DFT results

tetragonal CsTi₂Bi₂O [P4/mmm]
functional: r2SCAN+rVV10
remark: the magnetic order is undecided
net moment: 0.00 μB/atom

tetragonal Ti₃Si [P4₂/n]
functional: r2SCAN meta-GGA
net moment: 0.00 μB/atom

Li2BeGeSe4 [I-4]
functional: r2SCAN+rVV10
net moment: 0.00 μB/atom

tetragonal AgGa₅Se₈ [P4̄]
functional: r2SCAN+rVV10
net moment: 0.00 μB/atom

GaTh2Hf3N3 [Cmcm]
functional: r2SCAN meta-GGA
net moment: 0.00 μB/atom

Pt2PbTe [Pmmn]
functional: r2SCAN meta-GGA
net moment: 0.00 μB/atom

Nd2Ir2O7 [Fd-3m]
functional: DFT (PBEsol)
remark: 4f moments left out
net moment: 0.00 μB/atom

Ga3AsS3 [P2221]
functional: r2SCAN+rVV10
net moment: 0.00 μB/atom